Formula & Symmetry & System & Theory & Result \\
\hline
C4H12F4O2Se2Sn2 & P-1 & - & r2SCAN+D3(BJ) & maximum distance from F to its first-shell neighbors 2.395 angstrom \\
F8 I1 O2 Sb1 & P21/c & under 4 GPa & r2SCAN+D3(BJ) & maximum distance from F to its first-shell neighbors 1.871 angstrom; relative volume variation -13.20 % \\
Ag1 F6 Rb2 Tl1 & C2/m & uniaxial strain ∥ [100]: -2% & HSE & maximum distance from F to its first-shell neighbors 2.452 angstrom; mean strain normal to the load axis 0.748 % \\
C12 F8 N4 S2 & C2/m & under 3 GPa & r2SCAN+D3(BJ) & maximum distance from F to its first-shell neighbors 1.320 angstrom; relative volume variation -12.51 % \\